Simulation summary

With r2SCAN+rVV10+SOC, we obtain for Mg<sub>In</sub> (site 2 of 4) in Ga<sub>3</sub>In<sub>4</sub>P<sub>3</sub>Sb<sub>4</sub> in P1 (1 out of 8) (remark: doubtful: it includes the strain energy of another functional's geometry) a substitution energy of 0.03 eV.
Calculations on Bi substituting for Te in Ga2Se2Te in I41md (1 in 6) with r2SCAN+D4 yield a substitution energy of 1.22 eV.
Calculations on Pb<sub>In</sub> (site 2 of 2) in GaIn<sub>3</sub>As<sub>2</sub>Sb<sub>2</sub> in Pmm2 (1 out of 12) with HSE06 (remark: doubtful: it includes the strain energy of another functional's geometry) yield a substitution energy of 1.30 eV.
With r2SCAN+D3(BJ)+SOC, we obtain for Sn substituting for Al (site 2 of 4) in Sr3MgAl8 in R3m (1 in 32) (remark: doubtful: it includes the strain energy of another functional's geometry) a substitution energy of -0.49 eV.
With PET-OMat-S (machine-learned potential), we obtain for Co<sub>Cu</sub> in CuAl<sub>6</sub> intermetallic in I4/mmm (1 out of 5) a substitution energy of -0.67 eV.
Calculations on Cu<sub>Pd</sub> in CaPd<sub>4</sub>Sn<sub>2</sub> intermetallic in I4/mcm (1 out of 16) with r2SCAN (remark: doubtful) yield a substitution energy of 0.70 eV.
Calculations on Au<sub>Nb</sub> in A15 InNb<sub>3</sub> (1 out of 24) with HSE06 yield a substitution energy of -0.72 eV.
Calculations on Si substituting for As in AsSBr in P21/m (1 in 8) with r2SCAN+D3(BJ)-ATM yield a substitution energy of -0.12 eV.
Calculations on N substituting for O (next to 3 Cd and 1 Zn) in CdZnO2 in R3m (1 in 16) with LDA (remark: doubtful: it includes the strain energy of another functional's geometry) yield a substitution energy of 4.26 eV.
With N12, we obtain for Nb<sub>Sn</sub> (next to 4 S and 2 Te) in a sheet of ordered SnS<sub>1.5</sub>Te<sub>0.5</sub> (1 out of 12) (remark: doubtful: it includes the strain energy of another functional's geometry) a substitution energy of -0.76 eV.
With MACE-MPA-0 (machine-learned potential), we obtain for Mg<sub>Sr</sub> (6-fold site) in Sr<sub>3</sub>SiO<sub>5</sub> (strontium oxyorthosilicate) in P4/ncc (1 out of 12) a substitution energy of 1.35 eV.
Calculations on S<sub>Se</sub> in PbSe<sub>2</sub> (lead diselenide) in I4/mcm (1 out of 16) with PBEsol+SOC (remark: doubtful: it includes the strain energy of another functional's geometry) yield a substitution energy of 0.03 eV.
With r2SCAN+rVV10, we obtain for Pb<sub>Cu</sub> in CaScCuSe<sub>3</sub> (calcium scandium copper selenide) in Cmcm (1 out of 6) (remark: doubtful) a substitution energy of 3.42 eV.
With r2SCAN+rVV10, we obtain for P<sub>S</sub> (site 3 of 3) in Ba<sub>6</sub>PtS<sub>5</sub> (barium platinum sulfide) in C2/m (1 out of 15) (remark: doubtful: it includes the strain energy of another functional's geometry) a substitution energy of 3.56 eV.
Calculations on Pb substituting for Al (site 2 of 5) in MgLa2Al7 in P-4m2 (1 in 28) with r2SCAN+SOC yield a substitution energy of 0.95 eV.
With PBEsol, we obtain for Co<sub>Rh</sub> in RhSn intermetallic in P-3m1 (1 out of 18) a substitution energy of 0.87 eV.
Calculations on Ta<sub>V</sub> (site 2 of 3) in Ba<sub>5</sub>V<sub>5</sub>O<sub>14</sub> (barium vanadium oxide) in P-3m1 (1 out of 5) with r2SCAN+rVV10 (remark: doubtful) yield a substitution energy of -0.04 eV.
Calculations on C substituting for N (site 1 of 3) in VW5N6 in P-6m2 (1 in 24) with PBEsol yield a substitution energy of -0.31 eV.
With LDA, we obtain for Zr<sub>La</sub> in MgLaSn intermetallic in P-62m (1 out of 9) (remark: doubtful: it includes the strain energy of another functional's geometry) a substitution energy of 1.32 eV.
Calculations on Ti substituting for V (6-fold site) in V3Mo3B4 in C2 (1 in 9) with rMS-RPBEl (remark: doubtful: it includes the strain energy of another functional's geometry) yield a substitution energy of -0.29 eV.
With r2SCAN+rVV10, we obtain for Sn<sub>Pt</sub> in A15 PtCr<sub>3</sub> (1 out of 8) a substitution energy of 0.94 eV.
Calculations on Ti<sub>Sn</sub> (6-fold site) in Sn<sub>3</sub>O<sub>4</sub> (tritin tetraoxide) in P2<sub>1</sub>/c (1 out of 12) with BEEF-vdW yield a substitution energy of -3.88 eV.
With MACE-MPA-0 (machine-learned potential), we obtain for Au substituting for Ag in NiAgCu2In2 in P3m1 (1 in 6) a substitution energy of -0.32 eV.
With r2SCAN, we obtain for Nb substituting for Mo (next to 2 Mo and 6 Ta) in Ta5Mo3 in Pmm2 (1 in 12) a substitution energy of 0.40 eV.